First-principles data

1. Nb (#229), Sc solute substituting for Nb at the 71° mixed dislocation with Burgers vector 1/2⟨111⟩, slip vector 1/2⟨111⟩ on (110), line sense along ⟨111⟩, one defect per 8.5 Å of dislocation length: PBEsol nearest-neighbor distance of Sc in the bulk 2.89 angstrom, Löwdin charge of Sc in the bulk 0.32 e